Calculated properties

- amorphous In-Zn oxide (In:Zn = 1:3), O atom (bonded to 3 In and 1 Zn; 3.05 Å from the defect) at an O vacancy holding two H (charge +2; as one H on metal and a hydroxyl; the missing O was bonded to 1 In and 3 Zn; nearest metals Zn at 2.0 Å, Zn at 2.3 Å, Zn at 2.4 Å, In at 2.4 Å and Zn at 3.2 Å): HSE06 on r²SCAN geometries (remark: such values missed their lab check; a learned potential made the glass) electric quadrupole coupling constant C_Q of the O-17 nucleus 3.07 MHz
- amorphous In-Ga-Zn-O (In:Ga:Zn = 2:1:1), O atom (bonded to 1 In and 3 Zn; to 1 In, 1 Ga and 2 Zn without the defect; 3.02 Å from the defect) at an O vacancy holding one H (charge +1; as H on metal; the missing O was bonded to 1 In, 1 Ga and 1 Zn; nearest metals Zn at 1.7 Å, In at 2.1 Å, Ga at 2.5 Å, Ga at 3.0 Å and Zn at 3.6 Å): LAK on r²SCAN geometries (remark: such values missed their lab check; a learned potential made the glass; includes a lasting rearrangement of the glass) electric quadrupole coupling constant C_Q of the O-17 nucleus 3.20 MHz